| crystal | symmetry | system | method | result | measured |
|---|---|---|---|---|---|
| BiLaRa2O6 | #146 | - | HSE06 | calculated least direct gap 3.53 eV | - |
| GaNaCs2F6 | #164 | - | r2SCAN | volume 19.1 Å³/atom | - |
| cobalt(IV) fluoride | #43 | - | r2SCAN+U | formation energy -1.65 eV/atom | - |
| TiNi3 | R-3m | - | r2SCAN | formation energy -0.46 eV/atom | TiNi3 (DO24, P63/mmc): formation enthalpy -140 kJ/mol, or -0.36 eV/atom |
| VCaSbO6 | #143 | - | r2SCAN | formation energy -2.35 eV/atom | - |
| AgScSe2 | R3m | - | r2SCAN+rVV10 | density 5.51 g/cm³; energy above competing phases 25 meV/atom; cohesive energy 4.46 eV/atom | AgScSe2 (orthorhombic, AgErSe2 type, P212121): density 5.33 g/cm³ (X-ray density) |
| PbFCl-type europium(II) fluoride bromide | #129 | - | r2SCAN | density 6.45 g/cm³; energy above competing phases -59 meV/atom; cohesive energy 4.75 eV/atom | - |
| CsSO3 | #186 | - | PBE | net magnetic moment 0.00 μB/atom | - |
| FeCdF4 | #15 | start: HSE06 | spin-polarised G₀W₀@HSE06 (with PBE+U's spin-orbit coupling added) | band gap by G0W0 from HSE06 with spin-orbit coupling 3.82 eV; splitting of the conduction edge between the spins by G0W0 from HSE06 with spin-orbit coupling 0.21 eV; margin from the conduction edge up to the lowest empty d level by G0W0 from HSE06 with spin-orbit coupling 2.60 eV | - |
| TcNiAc2O6 | #13 | - | r2SCAN+U | formation energy -2.70 eV/atom | - |
| Ba2BC3N3 | #160 | - | PBEsol | volume 17.9 Å³/atom | - |
| LSAO | #107 | - | r2SCAN | density 5.95 g/cm³; energy above competing phases -10 meV/atom; cohesive energy 6.39 eV/atom | SrLaAlO4 (tetragonal, I4/mmm): density 5.93 g/cm³ |
| Cu2CsAsO4 | #141 | no spin | r2SCAN | density 3.75 g/cm³; cohesive energy 4.03 eV/atom | - |
| HfEu2BaO6 | #12 | - | r2SCAN | formation energy -3.20 eV/atom | - |
| Sc3Pt5 | P4/mmm | - | PBE | density 13.67 g/cm³; energy above competing phases 57 meV/atom; cohesive energy 6.09 eV/atom; states at Fermi level 0.34 per eV per atom | - |
| WFeCs3O5 | #36 | - | r2SCAN+U | formation energy -1.90 eV/atom | - |